{"compound": "RbPt2CdIn", "space_group": "I-4m2", "method": "r2SCAN", "shear elastic modulus [GPa]": 23, "Young's modulus E [GPa]": 61}